Simulation summary

Sc3SbTe2 (Immm, orthorhombic)
functional: r2SCAN+rVV10
ω_p: 4.19 eV
root-mean-square Fermi velocity: 5.22 ×10⁵ m/s
ρ_0λ product: 15.4 ×10⁻¹⁶ Ω m²
ω_p,min: 3.71 eV
largest intraband plasma frequency: 4.63 eV
ρ_0λ along the best axis: 13.5 ×10⁻¹⁶ Ω m²